Computed values

compound, space group, case, theory, remark, net spin moment [Bohr magnetons per atom]
Mg3MnO4(100) surface, "I4/mmm, no. 139", 6.4 Å thick, r2SCAN meta-GGA, not the ground state, 0.62
FeIr2Pd(11-20) surface, "R-3m, no. 166", 8.1 Å thick, r2SCAN meta-GGA, -, 0.81
orthorhombic GdTiO3(001) surface, -, 8.0 Å thick, r²SCAN+SOC, "doubtful: the cells may be in different spin or electronic states, so their differences needn't come from the stated change", 1.47
NpAs, Fm-3m, -, PBEsol+SOC, -, 1.62